First-principles data

monoclinic Ba2SnTe3 in P21/c, #14 by hybrid DFT (HSE06) → E_f -1.43 eV atom⁻¹